Computed values

formula, symmetry, method, result, experiment
NaCdZnAlS4, I-4, r2SCAN, crystallographic density Dx 3.29 g/cm³; E_hull (compound itself excluded from the hull) 25 meV/atom; cohesive energy of the solid 3.51 eV per atom, -
monoclinic Ti5SnN, "C2/m, no. 12", r2SCAN, crystallographic density Dx 5.65 g/cm³; E_hull (compound itself excluded from the hull) 51 meV/atom; cohesive energy of the solid 5.27 eV per atom; N(EF) 0.57 per eV per atom, -
orthorhombic Ta3W, "Immm, no. 71", r2SCAN, crystallographic density Dx 17.30 g/cm³; E_hull (compound itself excluded from the hull) -2 meV/atom; cohesive energy of the solid 8.02 eV per atom; N(EF) 0.86 per eV per atom, -
eta-Mn3N2, I4/mmm, r²SCAN+rVV10, crystallographic density Dx 6.12 g/cm³; E_hull (compound itself excluded from the hull) -56 meV/atom; cohesive energy of the solid 4.64 eV per atom; N(EF) 0.29 per eV per atom, -
Ge, -, r2SCAN, crystallographic density Dx 5.28 g/cm³; E_hull (compound itself excluded from the hull) 1 meV/atom; cohesive energy of the solid 3.88 eV per atom, "density 5.35 g/cm³ (diamond, 293 K), cohesive energy 3.87 eV per atom"
trigonal Mg2TiIr2, "P-3m1, no. 164", r2SCAN, crystallographic density Dx 9.05 g/cm³; cohesive energy of the solid 4.95 eV per atom; N(EF) 0.45 per eV per atom, -
hexagonal Hf6IrSb2, "P-62m, no. 189", r2SCAN, crystallographic density Dx 13.19 g/cm³; E_hull (compound itself excluded from the hull) -49 meV/atom; cohesive energy of the solid 6.27 eV per atom; N(EF) 0.50 per eV per atom, -
NaLi2LuF6, R3, r2SCAN, crystallographic density Dx 4.58 g/cm³; E_hull (compound itself excluded from the hull) 95 meV/atom; cohesive energy of the solid 4.93 eV per atom, -
orthorhombic Nb2CoIr2, "Cmmm, no. 65", r2SCAN, crystallographic density Dx 14.11 g/cm³; E_hull (compound itself excluded from the hull) 54 meV/atom; cohesive energy of the solid 6.79 eV per atom; N(EF) 0.65 per eV per atom, -
rhombohedral YScO3, "R-3, no. 148", r2SCAN, crystallographic density Dx 4.63 g/cm³; E_hull (compound itself excluded from the hull) 61 meV/atom; cohesive energy of the solid 7.14 eV per atom, "YScO3 (perovskite, Pnma): density 4.931 g/cm³ (from unit-cell volume)"
D022 NbAl3, -, r2SCAN, crystallographic density Dx 4.58 g/cm³; E_hull (compound itself excluded from the hull) -79 meV/atom; cohesive energy of the solid 4.78 eV per atom; N(EF) 0.13 per eV per atom, "NbAl3 (DO22, I4/mmm): density 4.5 g/cm³ (approximate)"
tetragonal Ni4Be2Zn, "I4mm, no. 107", PBEsol, crystallographic density Dx 7.81 g/cm³; E_hull (compound itself excluded from the hull) 5 meV/atom; N(EF) 0.40 per eV per atom, -
rhombohedral W6RuC7, "R3m, no. 160", r2SCAN, crystallographic density Dx 14.47 g/cm³; E_hull (compound itself excluded from the hull) 188 meV/atom; cohesive energy of the solid 7.64 eV per atom; N(EF) 0.25 per eV per atom, -
Ta3CN2, P-62m, r2SCAN, crystallographic density Dx 14.70 g/cm³; E_hull (compound itself excluded from the hull) 131 meV/atom; cohesive energy of the solid 7.85 eV per atom; N(EF) 0.48 per eV per atom, -
rhombohedral ScAl7O12, "R-3, no. 148", r2SCAN, crystallographic density Dx 3.98 g/cm³; E_hull (compound itself excluded from the hull) 36 meV/atom; cohesive energy of the solid 6.50 eV per atom, -
Ba6Y2Ti4O17, P63/mmc, r2SCAN, crystallographic density Dx 5.37 g/cm³; E_hull (compound itself excluded from the hull) -9 meV/atom; cohesive energy of the solid 6.46 eV per atom, -